Computed values

compound, system, functional, "core-level Rh 3d5/2 binding energy (from the Fermi level, calibrated to one measured line) [eV]", core-level Rh 3d5/2 binding-energy shift (relative to the substrate's own line) [eV], initial-state part of the Rh 3d5/2 shift (relative to the substrate's own line) [eV], final-state (screening) part of the Rh 3d5/2 shift (relative to the substrate's own line) [eV]
clean Rh(111), "surface Rh atom (bonded to 9 Rh, and to C of the adsorbate; 0.1 Å above the adsorbate-free surface's top heavy atom) beside intact adsorbed acetone, adsorbate coverage of 1.01 per nm²", r²SCAN ΔSCF on r²SCAN+rVV10 geometries, 306.97, -0.25, -0.51, 0.26